With LDA, we obtain for the point defect Ga_Al in Al2Zn (space group Immm, #71) (1 in 18) a N(E) within ~0.4 eV of EF of 0.343 states/eV per atom.

Calculations on a neutral N interstitial in HfZrN2 (space group P-3m1) (32-atom cell) with PBE yield a N(E) within ~0.4 eV of EF of 0.249 states/eV per atom.

Calculations on GeSiV (space group F222, #22) with PBEsol yield a N(E) within ~0.4 eV of EF of 0.548 states/eV per atom.

Calculations on Ge substituting for Be (site 5 of 10) in Be24HfMn (space group C2/m) (1 in 24) with PBEsol yield a N(E) within ~0.4 eV of EF of 0.195 states/eV per atom, a near-EF spin polarization of -0.67 %, a M_tot per cell of 1.954 Bohr magnetons and a maximum local spin moment of 2.256 Bohr magnetons.

Calculations on the point defect O_N in CMoN2Ti2 (space group P-6m2, #187) (1 in 8) with LDA yield a N(E) within ~0.4 eV of EF of 0.585 states/eV per atom.

Calculations on the point defect P_O in O4Pd3Sr (space group Pm-3n, #223) (1 in 16) with r²SCAN yield a N(E) within ~0.4 eV of EF of 0.245 states/eV per atom.

Calculations on the chromium monoarsenide (010) surface (space group Pnma, #62) (3.6 Å film) with PBE yield a N(E) within ~0.4 eV of EF of 0.626 states/eV per atom, a near-EF spin polarization of 31.43 % and a maximum local spin moment of 2.567 Bohr magnetons.

Calculations on the neutral point defect v_Co in B2CoNi (space group Amm2, #38) (24-atom cell) with PBE yield a N(E) within ~0.4 eV of EF of 0.450 states/eV per atom and a near-EF spin polarization of -1.63 %.

With r²SCAN+D3(BJ), we obtain for a neutral Se vacancy (site 5 of 6) in NbW3S2Se6 (space group P3m1) (36-atom cell) a N(E) within ~0.4 eV of EF of 0.241 states/eV per atom.

Calculations on the point defect Mo_W in wolfram (space group Im-3m, #229) (12.5% Mo) with revPBE yield a N(E) within ~0.4 eV of EF of 0.507 states/eV per atom.

Calculations on ordered In3Te3.5Se0.5 (space group C2/m, #12) (close pair) with LDA yield a N(E) within ~0.4 eV of EF of 0.264 states/eV per atom.

With PBEsol, we obtain for ordered Zr0.5Ti0.5Si (space group P2_1/m, #11) a N(E) within ~0.4 eV of EF of 0.358 states/eV per atom.

Calculations on the point defect Ge_Si (6-fold site) in NbReSi (space group P-62m, #189) (16.7% Ge) with revPBE yield a N(E) within ~0.4 eV of EF of 0.612 states/eV per atom.

With RPBE, we obtain for the point defect P_O (next to 1 Mg and 3 Mo) in majindeite (Mg2Mo3O8) (1 in 16) (remark: doubtful: the cell's symmetry or starting geometry may have kept it from a lower structure) a N(E) within ~0.4 eV of EF of 0.253 states/eV per atom.

With LAK, we obtain for the neutral point defect Va_Si (site 1 of 2) in C2SiV (space group P3m1, #156) (32-atom cell) (remark: doubtful: the average over energy may be far from the value at the Fermi level itself, and can even change the other way) a N(E) within ~0.4 eV of EF of 0.403 states/eV per atom.

With r²SCAN, we obtain for the neutral point defect W_Nb in Nb2W (space group P-3m1, #164) (under +1% of biaxial strain in the (0001) plane ({111} on the underlying cubic axes), 27-atom cell) a N(E) within ~0.4 eV of EF of 0.857 states/eV per atom.

With PBEsol, we obtain for the point defect Te_S in ordered NiSe0.5S0.5 (space group P3m1, #156) (1 in 9) a N(E) within ~0.4 eV of EF of 0.694 states/eV per atom.

Calculations on NbMoSe2Te2 (space group P-6m2) with PBE (remark: doubtful) yield a N(E) within ~0.4 eV of EF of 0.479 states/eV per atom.

Calculations on LiRuZn2 (space group Fm-3m) with r²SCAN+SOC yield a N(E) within ~0.4 eV of EF of 0.469 states/eV per atom.

Calculations on Cu3InO2 (space group R-3m, #166) with PBEsol yield a N(E) within ~0.4 eV of EF of 0.110 states/eV per atom.

With r²SCAN, we obtain for LaNiSi (space group I41md) a N(E) within ~0.4 eV of EF of 0.705 states/eV per atom.

With revPBE, we obtain for Ti substituting for Sc (8-fold site) in Sc5Si3 (space group P63/mcm) (5% Ti) (remark: doubtful: the average over energy may be far from the value at the Fermi level itself, and can even change the other way) a N(E) within ~0.4 eV of EF of 0.742 states/eV per atom.

With LAK, we obtain for the neutral point defect v_Ti in C2TiW (space group R-3m, #166) (28-atom cell) a N(E) within ~0.4 eV of EF of 0.264 states/eV per atom.

With PBEsol, we obtain for Y substituting for Zr in HfZr (space group P-6m2) (under -3% of biaxial strain in the (0001) plane, 1 in 18) a N(E) within ~0.4 eV of EF of 1.100 states/eV per atom.